DFT results

With DFT-r2SCAN, we obtain for InAs (F-43m) (in compression along [111], other stresses relaxed) a true compressive stress (at 0.8% compressive strain) of 0.74 GPa, a true compressive stress (at 2% compressive strain) of 1.92 GPa, a true compressive stress (at 4% compressive strain) of 3.79 GPa, a true compressive stress (at 6% compressive strain) of 5.57 GPa, a true compressive stress (at 8% compressive strain) of 7.33 GPa and a true compressive stress (at 10% compressive strain) of 8.93 GPa.
With RPBE, we obtain for Al<sub>3</sub>Sc (Pm-3m, No. 221) (L1₂ structure, uniaxial-stress compression along [110]) a true compressive stress (at 0.8% compressive strain) of 1.38 GPa, a true compressive stress (at 2% compressive strain) of 3.60 GPa, a true compressive stress (at 4% compressive strain) of 7.77 GPa, a true compressive stress (at 6% compressive strain) of 13.0 GPa, a true compressive stress (at 8% compressive strain) of 19.3 GPa and a true compressive stress (at 10% compressive strain) of 26.4 GPa.
With DFT-PBEsol, we obtain for RuSi (Pm-3m, No. 221) (under [111] uniaxial compressive stress) (remark: past the first instability in r2SCAN) a true compressive stress (at 24% compressive strain) of 304.2 GPa, a true compressive stress (at 26% compressive strain) of 359.5 GPa, a true compressive stress (at 28% compressive strain) of 422.7 GPa and a true compressive stress (at 30% compressive strain) of 494.4 GPa.
With DFT-PBEsol, we obtain for Al<sub>2</sub>Pt (Fm-3m, No. 225) (fluorite, under uniaxial compressive stress in the [110] direction) a true compressive stress (at 0.8% compressive strain) of 0.93 GPa, a true compressive stress (at 2% compressive strain) of 2.05 GPa, a true compressive stress (at 4% compressive strain) of 3.10 GPa and a true compressive stress (at 5% compressive strain) of 3.38 GPa.
With DFT-r2SCAN, we obtain for AlTi (P4/mmm, No. 123) (L1_0 phase compressed along [001] with lateral and shear stresses relaxed) a true compressive stress (at 0.8% compressive strain) of 1.03 GPa, a true compressive stress (at 2% compressive strain) of 2.50 GPa, a true compressive stress (at 4% compressive strain) of 4.43 GPa, a true compressive stress (at 6% compressive strain) of 6.00 GPa, a true compressive stress (at 8% compressive strain) of 7.57 GPa and a true compressive stress (at 10% compressive strain) of 8.93 GPa.
Calculations on AlAs (F-43m) (in compression along [111], other stresses relaxed) with DFT-PBEsol (remark: past the first instability in r2SCAN) yield a true compressive stress (at 20% compressive strain) of 18.9 GPa, a true compressive stress (at 21.1% compressive strain) of 18.9 GPa, a true compressive stress (at 22% compressive strain) of 18.7 GPa, a true compressive stress (at 23% compressive strain) of 18.5 GPa and a true compressive stress (at 24% compressive strain) of 17.7 GPa.